Calculated properties

| Formula | Space group | Case | Functional | Remark | Result |
|---|---|---|---|---|---|
| AlBN2 | P-4m2 | neutral Al vacancy, 64-atom cell | PBEsol | - | net μ_spin per cell 0.999 μB; largest local spin magnetic moment μ_spin 0.162 μB |
| ilmenite-type CaSnO3 | - | - | r2SCAN | - | CBM effective mass 0.38 m_0 |
| thortveitite (Sc2Si2O7) | - | Si-site Sb (SbSi), 1 of 6 replaced | RPBE | - | theoretical largest gap near EF 2.009 eV; theoretical highest occupied to lowest unoccupied eigenvalue gap 0.658 eV |
| (010) orthorhombic Ag2SO4 surface | Fddd | 11.3 Å thick | HSE06@PBE | - | IP 7.5 eV |
| Al3InPAs3 | Pm | neutral In-on-Al antisite (next to 4 As), 32-atom cell | AM05 | - | theoretical largest gap near EF 1.338 eV; theoretical highest occupied to lowest unoccupied eigenvalue gap 1.338 eV |
| (10-10) w-BN surface | - | 4.4 Å thick | PBE | - | mean nearest-neighbour (NN) spacing 1.423 Å; film thickness measured between the outermost atomic centers 4.041 Å; smallest interatomic separation 1.423 Å |
| (10-11) hexagonal La2O2S surface | - | 9.3 Å thick | PBEsol+D3(BJ) | - | conduction band minimum below the vacuum level 2.0 eV |
| Ge2 N4 Si1 | P21/m | - | HSE06@PBE | - | theoretical band-gap energy 4.1 eV |
| (110) O5 Ta2 surface | Cmmm | 7.4 Å thick | optB88-vdW | doubtful: it includes the strain energy of another functional's geometry | γ_surf 0.8 J m-2 |
| Al1 As1 In1 Sb1 | P3m1 | As-site Sn (SnAs) (next to 4 Al), dopant: Sn, 11.1% | r2SCAN | doubtful: the moment doesn't fit the electron count, so bands are partly filled on this k-mesh | net μ_spin per cell 0.556 μB; largest local spin magnetic moment μ_spin 0.077 μB |
| (110) face-centered cubic Cs surface | - | 13.4 Å thick | PBE+D3(BJ) | - | density of electronic states g(E) within roughly 0.2 eV on either side of the Fermi level 1.186 states/eV per atom |
| Cd1 O7 Si2 Sn1 | C2 | - | PBE | - | theoretical band-gap energy 2.6 eV |